formula, symmetry, system, functional, remark, work function [eV]
La8Al2Ge, C2/m, "(010) surface, 7.8 Å film", HSE06, -, 3.12
RuRh, -, "(10-11) slab, ~9 Å thick ({20-21} of the parent hexagonal lattice), outermost Rh replaced by Co", r2SCAN, -, 4.59
Co6Pd, I4/mmm, "(100) facet, 3.8 Å thick", r²SCAN+rVV10, -, 4.33
FeGaGe, Fddd, "(010) facet, 6.4 Å thick", HSE06, -, 3.95
ReB2-type WB2, P63/mmc, "(10-10) surface, 5.0 Å film", r2SCAN, -, 4.56
Ca2Pd2Bi, C2/c, "(010) surface, 11.3 Å film", PBEsol, -, 3.58
Ru3RhAl4, P4/mmm, "(110) facet, 8.4 Å thick", PBEsol, -, 4.80
Nb4AuSiC2, P-6m2, "(11-20) surface, 7.9 Å film", BEEF-vdW, -, 4.21
Mn2AlO6, P-31m, "(10-10) facet, 4.1 Å thick", PBEsol, doubtful, 5.68
MgCu5, -, "(110) film, about 10 Å thick ({311} on the underlying cubic axes)", HSE06, -, 4.31
MgTaIr2, P4/mmm, "(110) facet, 4.2 Å thick", vdW-DF3-opt1, -, 4.54
ScPtNiSn, F-43m, "(110) facet, 4.5 Å thick", r2SCAN, -, 3.87
LaRu2SiAs, I4mm, "(100) facet, 8.4 Å thick", r²SCAN+SOC, -, 4.01
Ta2WAl, P4/mmm, "(110) facet, 7.0 Å thick", PBEsol, -, 4.93
CaY2Au3, P4/mmm, "(101) surface, 10.1 Å film", optB88-vdW, -, 3.62
TaPd3, P6_3/mmc, "(10-10) facet, 14.2 Å thick", PBEsol, -, 4.88